Computed values

* Heusler ZrCu₂Al [Fm3̄m, No. 225]: DFT (PBE) (remark: doubtful: it includes the strain energy of another functional's geometry) formation energy from the elements -0.4 eV/atom
* YAl₅N₆ [P2/m, No. 10]: PET-MAD-S 1.6 (machine-learned potential) formation energy from the elements -1.4 eV/atom
* awaruite (Ni₃Fe), (111)-oriented surface, 8.0 Å film: DFT-LDA average nearest-neighbor distance 2.388 Å, extent of the slab's atomic coordinates along the surface normal 5.920 Å, min. internuclear distance 2.365 Å
* YAlO₃ [R3̄c, No. 167]: DFT (PBEsol) (remark: doubtful: it includes the strain energy of another functional's geometry) formation energy from the elements -3.4 eV/atom; vs lab value: YAlO3 (perovskite, Pnma): formation enthalpy = -1813.4 kJ/mol (298 K)
* K2NiF4-type Cs₂CdCl₄: SevenNet-l3i5 (machine-learned potential) bulk modulus 16 GPa
* Ni2Cu2Al3In [I4mm]: SevenNet-0 (machine-learned potential) (remark: doubtful: it relaxed to a cell whose proportions differ from the given one's by over 8%) average volume per atom 14 Å^3/atom
* brookite (TiO₂), (010)-oriented surface, 9.3 Å film: DFT (PBE) valence band maximum below the vacuum level 7.9 eV; vs lab value: TiO2 (phase not stated): ionisation energy = 7.3 eV
* AlGaP₂(112̄0) [P3m1, No. 156], 7.8 Å film: DFT (PBEsol) valence band maximum below the vacuum level 5.6 eV
* ScRu [R3̄m, No. 166], neutral antisite scandium on the ruthenium sublattice (ScRu), under +2% of biaxial strain in the (111) plane, 32-atom cell: revPBE density of states within about 0.4 eV of the Fermi energy 0.671 states/eV per atom
* BiSbTe₃, neutral antisite tellurium on the antimony sublattice (TeSb) in a sheet, 20-atom cell: DFT (PBE) work function 4.8 eV
* InGa5Se4S2 [Cm]: DFT-LDA (remark: doubtful: it includes the strain energy of another functional's geometry) formation energy from the elements -0.6 eV/atom
* Ga₂SeS [P3m1, No. 156], free-standing 2D crystal, 2 layers: HSE06@PBE theoretical smallest valence-to-conduction band gap at the same k-point 2.495 eV